Simulation summary

CuAu-I In0.5Al0.5As, neutral V_As, supercell of 32 atoms; DFT-PBEsol (remark: doubtful); net μ_spin per cell: 0.001 Bohr magnetons; largest on-site spin moment: 0.000 Bohr magnetons
monoclinic GeSi2N4 [Pm], C_N (site 6 of 8), 1/16 substitution; DFT-PBE; net μ_spin per cell: 0.999 Bohr magnetons; largest on-site spin moment: 0.352 Bohr magnetons
tetragonal ordered Sn0.5Ge0.5S2 [I-4], Sb_Ge, 1/5 substitution; RPBE; net μ_spin per cell: 1 Bohr magnetons; largest on-site spin moment: 0.194 Bohr magnetons
orthorhombic ordered Hf0.25Zr0.75O2 [Pmm2], Bi_Zr (site 1 of 2), 1/6 substitution; AM05; net μ_spin per cell: 0.958 Bohr magnetons; largest on-site spin moment: 0.133 Bohr magnetons
gallium monoselenide, Zn_Ga in a sheet, 1/18 substitution; DFT-PBEsol (remark: doubtful: the moment doesn't fit the electron count, so bands are partly filled on this k-mesh); net μ_spin per cell: 0.778 Bohr magnetons; largest on-site spin moment: 0.077 Bohr magnetons
trigonal ordered MoS0.25Se1.75 [P3m1], neutral V_Mo (site 3 of 4), supercell of 36 atoms; r²SCAN+D3(BJ) (remark: doubtful: the moment doesn't fit the electron count, so bands are partly filled on this k-mesh); net μ_spin per cell: 0.739 Bohr magnetons; largest on-site spin moment: 0.107 Bohr magnetons
CeO2 [I41/amd], neutral Ce vacancy, 30-atom cell; DFT (LDA) (remark: doubtful: the moment doesn't fit the electron count, so bands are partly filled on this k-mesh); net μ_spin per cell: 1.096 Bohr magnetons; largest on-site spin moment: 0.097 Bohr magnetons
tetragonal ScHF2 [P4/mmm], O_F, 12.5% O-doped; DFT (LDA) (remark: doubtful); net μ_spin per cell: 0.200 Bohr magnetons; largest on-site spin moment: 0.071 Bohr magnetons
trigonal SrMg2Bi2 [P-3m1], neutral Mg_i, supercell of 30 atoms; DFT-PBEsol (remark: doubtful: the moment doesn't fit the electron count, so bands are partly filled on this k-mesh); net μ_spin per cell: 1.077 Bohr magnetons; largest on-site spin moment: 0.053 Bohr magnetons
tetragonal ordered Ge0.5Si2.5N4 [I-4], neutral V_Si (site 2 of 2), supercell of 28 atoms; DFT-PBEsol; net μ_spin per cell: 4 Bohr magnetons; largest on-site spin moment: 0.454 Bohr magnetons
orthorhombic CdMgBr2I2 [Pmm2], Te_I (next to 2 Cd), 1/8 substitution; PBE+D3(BJ); net μ_spin per cell: 1.003 Bohr magnetons; largest on-site spin moment: 0.434 Bohr magnetons
rhombohedral MgZn2In2O6 [R3m], N_O (next to 1 In and 3 Zn), 5.56% N-doped; DFT-PBEsol; net μ_spin per cell: 1 Bohr magnetons; largest on-site spin moment: 0.246 Bohr magnetons
trigonal YScInN3 [P3m1], Sr_Sc, 1/4 substitution; DFT-PBE (remark: doubtful); net μ_spin per cell: 0.274 Bohr magnetons; largest on-site spin moment: 0.027 Bohr magnetons
NaBiTi2O6 [R3], Sb substituting for Ti (3-fold site), 1 in 8; AM05; net μ_spin per cell: 0.925 Bohr magnetons; largest on-site spin moment: 0.186 Bohr magnetons
orthorhombic disilicon dinitride oxide [Cmc21], neutral V_N, supercell of 40 atoms; DFT-PBEsol; net μ_spin per cell: 1 Bohr magnetons; largest on-site spin moment: 0.399 Bohr magnetons
cubic ordered NaBr0.75Cl0.25 [Pm-3m], Te_Br, 8.33% Te-doped; DFT-PBE; net μ_spin per cell: 1 Bohr magnetons; largest on-site spin moment: 0.490 Bohr magnetons
BaTiO3 [Cmm2], neutral Ti interstitial, under +2.4% of biaxial strain in the (110) plane, 30-atom cell; DFT (r2SCAN) (remark: doubtful: the moment doesn't fit the electron count, so bands are partly filled on this k-mesh); net μ_spin per cell: 2.444 Bohr magnetons; largest on-site spin moment: 0.917 Bohr magnetons
orthorhombic HfGeTe4 [Cmc21], neutral Ge_i, supercell of 36 atoms; r²SCAN+rVV10 (remark: doubtful: the moment doesn't fit the electron count, so bands are partly filled on this k-mesh); net μ_spin per cell: 0.701 Bohr magnetons; largest on-site spin moment: 0.074 Bohr magnetons
orthorhombic SrHgPBr [Pmm2], Se_P, 1/8 substitution; DFT-PBE (remark: doubtful: the moment doesn't fit the electron count, so bands are partly filled on this k-mesh); net μ_spin per cell: 0.819 Bohr magnetons; largest on-site spin moment: 0.088 Bohr magnetons
β-trisilicon tetranitride, neutral V_Si, supercell of 28 atoms; optB88-vdW (remark: doubtful: the moment doesn't fit the electron count, so bands are partly filled on this k-mesh); net μ_spin per cell: 2.427 Bohr magnetons; largest on-site spin moment: 0.648 Bohr magnetons
trigonal InAl3Ga2As6 [P3m1], C_As (site 2 of 6), 4.17% C-doped; DFT-PBEsol (remark: doubtful: the moment doesn't fit the electron count, so bands are partly filled on this k-mesh); net μ_spin per cell: 0.553 Bohr magnetons; largest on-site spin moment: 0.041 Bohr magnetons
trigonal InGa4AlAs6 [P3m1], neutral Al_As (site 3 of 6), supercell of 36 atoms; DFT-PBEsol; net μ_spin per cell: 0.091 Bohr magnetons; largest on-site spin moment: 0.007 Bohr magnetons
rhombohedral yttrium monoaluminate [R32], Ge_Al, 1/8 substitution; r²SCAN+D3(BJ); net μ_spin per cell: 1 Bohr magnetons; largest on-site spin moment: 0.186 Bohr magnetons
tetragonal Mg2CdZnO4 [P4/mmm], neutral F_i, supercell of 32 atoms; r²SCAN+rVV10 (remark: doubtful); net μ_spin per cell: 0.353 Bohr magnetons; largest on-site spin moment: 0.148 Bohr magnetons